1. monoclinic HfO₂, Ti–C complex (Ti_Hf–C_O), lowest formation energy configuration for each q: r²SCAN (remark: not checked against measurements) lowest eigenvalue of the elastic dipole tensor in charge state +4, with the Fermi level at the VBM (positive for lattice expansion) -2.0 eV, P2 (principal elastic dipole components ordered P1 ≤ P2 ≤ P3, positive = expansive), q = +4, EF = E_VBM 5.0 eV, largest elastic dipole eigenvalue at charge +4, Fermi energy at the valence-band maximum (positive if the lattice expands) 11.1 eV
2. dissociative ionization of gaseous GeO(OH)₂ by electron impact to give GeO(OH) + OH⁺ + 2 e⁻: PBE0-D3(BJ)//ωB97X-D3(BJ) (remark: not checked against measurements) thermodynamic energy threshold E_thr at 0 K 16.68 eV
3. Si₀.₅Ge₀.₅(100) (2×1) reconstruction with one F on each atom of the dimers, etch step F(g) → F (on its neighbour Ge), with none of the surface's bonds parted (the first reaction of F• near the Ge-Ge back bond of (*Ge)GeF3; once the site has reacted with 2 F2), 1.22 nm² supercell: RPBE//r2SCAN+rVV10 (remark: r2SCAN+rVV10 missed its lab check on barriers; a barrierless path may exist; a lower path may exist; another bond may react more easily; its electronic state is in doubt; one random arrangement of the alloy; semilocal DFT tends to lower or remove radicals' barriers; the etchant has already bound at the start; the product is barely a minimum; the saddle covers only part of the step; the saddle may be that of another motion) reverse reaction barrier -0.01 eV
4. decomposition of surface-bound Rh(CH₂CHCH) to Rh* and CH₂CHCH* on Al/Rh-terminated RhAl (110): r2SCAN+rVV10//rev-vdW-DF2 (remark: the same calculation in rev-vdW-DF2 missed its lab check) forward barrier Ea,fwd, referenced to the adsorbed reactant 0.96 eV
5. the reaction Ru(dmpd)2(g) + 28 N2O(g) → Ru(s) + 14 CO2(g) + 11 H2(g) + 28 N2(g), dmpd: 2,4-dimethylpentadienyl: r2SCAN+rVV10//rev-vdW-DF2 (remark: this method missed its lab check, putting depositions too far uphill) electronic energy change of the reaction, ΔE -64.21 eV, reaction free energy at 200 °C with each gas at 1 bar -83.38 eV, reaction free energy at 300 °C with each gas at 1 bar -86.70 eV, reaction free energy at 400 °C with each gas at 1 bar -90.10 eV
6. NH₃* + I* -> NH₂* + HI* on Rh (111): optB88-vdW//rev-vdW-DF2 (remark: not checked against measurements) energy change of the surface reaction, each species adsorbed on its own 2.12 eV
7. HfZrO4 (Pc), Ga on Hf's site, polar orthorhombic phase, Hf and Zr in alternate (001) planes, charge +1, spin 1, about C1 symmetry, nucleus: O with 1 Ga at 2.01 Å, 1 Zr at 2.35 Å and 1 Hf at 2.47 Å, with the most spin: PBEsol on HSE06 geometries (remark: a lower, rearranged state exists) a_iso(¹⁷O) -13.5 MHz, anisotropic part b of the ¹⁷O hyperfine interaction (A∥ = a_iso + 2b) -44.0 MHz, ¹⁷O NQCC -7.71 MHz, N↑ − N↓ in the atom's Voronoi cell 0.648 electrons
8. monoclinic ZrO₂, Fe on the Zr site (Fe_Zr), charge +2, spin 3, about C1 symmetry, nucleus: O with 1 Fe at 2.06 Å and 3 Zr at 2.12 to 2.24 Å, 2.06 Å from the atom with the most spin: PBEsol on HSE06 geometries (remark: not a gapped ground state in this method) a_iso(¹⁷O) -11.0 MHz, anisotropic part b of the ¹⁷O hyperfine interaction (A∥ = a_iso + 2b) -2.46 MHz, ¹⁷O NQCC -1.80 MHz, N↑ − N↓ in the atom's Voronoi cell 0.129 electrons
9. amorphous Ga₂O₃, O atom (bonded to 3 Ga; 2.89 Å from the defect) (the lower in coupling of 2 such) at an O vacancy (charge 0; the missing O was bonded to 4 Ga; nearest metals Ga at 1.4 Å, Ga at 2.0 Å, Ga at 2.1 Å, Ga at 2.2 Å and Ga at 3.4 Å): HSE06 on r2SCAN geometries (remark: such values missed their lab check; a learned potential made the glass) ¹⁷O QCC (C_Q) 4.39 MHz
10. the reaction Al(CH3)3* + TiBr4* → Al(CH3)3Br* + TiBr3* on Al-terminated γ-TiAl(110): optB88-vdW//rev-vdW-DF2 (remark: this method puts whole depositions too far uphill) energy change of the surface reaction, each species adsorbed on its own 0.42 eV
11. SiO₂ on Si(001), Si dangling bond (backed by three Si, a model of the Pb1 centre) with B in place of the Si near the interface, at a depth of 0.7 Å in the Si from interface 2: HSE (remark: one site in one model) net spin moment of the cell at charge -1 1 Bohr magnetons, d(B–Si), shortest bond of the B atom, q = -1 2.005 Å, q_IAO(B), charge state -1 -0.83 e, highest Hirshfeld atomic spin density, on B, q = -1 0.45 Bohr magnetons
12. PF₃ adsorbate on Co(0001): optB88-vdW//rev-vdW-DF2 (remark: the same calculation in rev-vdW-DF2 missed its lab check on binding energies) harmonic Gibbs free energy of adsorption at 10 Pa and 200 °C -0.22 eV, harmonic Gibbs free energy of adsorption at 10 Pa and 300 °C 0.03 eV, harmonic Gibbs free energy of adsorption at 10 Pa and 400 °C 0.27 eV